Q: What does LDA (VWN) give for a (010)-oriented surface of nickel monosilicide (NiSi) in Pmmn, no. 59 (6.5 Å thick film)?
A: The density of states at the Fermi level is 0.322 states/eV per atom.

Q: What does DFT-PBE give for the (010) NiPtGeSi surface in Pmc2₁, no. 26 (11.9 Å thick film)?
A: The density of states at the Fermi level is 0.508 states/eV per atom.

Q: What does PBE+D3(BJ) give for an ultrathin sheet of W₃Nb₂S₅Se₅ in Cm, no. 8 (layer count 2) (remark: doubtful)?
A: The density of states at the Fermi level is 0.309 states/eV per atom.

Q: What does DFT (r2SCAN) give for a (010)-oriented film of TiTaSi₂ (about 10 Å thick, orientation given in the ordered crystal's axes, with hafnium in place of the outermost tantalum)?
A: The density of states at the Fermi level is 0.715 states/eV per atom.

Q: What does DFT (LDA) give for the (001) surface of BaSnGe2 in Cmcm (7.8 Å film) (remark: doubtful)?
A: The density of states at the Fermi level is 0.140 states/eV per atom.

Task: estimate the DFT-PBE result for the (010) Mo₂W₂Nb surface in Fmmm, no. 69 (4.5 Å thick film).
Answer: density of states at the Fermi level 0.809 states/eV per atom

Q: What does DFT-PBEsol give for the (110) In₃AsP₂ surface in P4mm, no. 99 (5.6 Å thick film) (remark: doubtful)?
A: The density of states at the Fermi level is 0.342 states/eV per atom.

Q: What does rev-vdW-DF2 give for the (11-20) surface of ScNbC2 in R-3m (6.4 Å film)?
A: The density of states at the Fermi level is 0.165 states/eV per atom.